DFT results

1. freestanding HfO2 membrane with (101) faces and 2 cation layers, derived from the tetragonal P42/nmc polymorph, 4 O removed from each face of the 45 Å² slab cell with 2 F added for each one, indexed using cell edges of 3.6, 3.6 and 5.2 Å: r²SCAN+rVV10 (remark: not checked against measurements; the film left that phase as it relaxed, and what it became depends on the search) mean bond length of F bound to 3 cations (at the surface) 2.26 Å, mean Bader charge of F bound to 3 cations (at the surface) -0.77 e
2. a free-standing (0001) film of 6 cation layers cut from wurtzite (P63mc) ZnO, 2×2 cell, with 3 × (F⁻ added on the positive face and H⁺ added on the negative face) per 36 Å² cell: r²SCAN+rVV10 (remark: not checked against measurements) mean bond length of F bound to 3 cations (at the polarization's positive face) 2.12 Å, mean Bader charge of F bound to 3 cations (at the polarization's positive face) -0.76 e, mean bond length of O bound to 4 cations (at the polarization's positive face) 2.00 Å, mean Bader charge of O bound to 4 cations (at the polarization's positive face) -1.20 e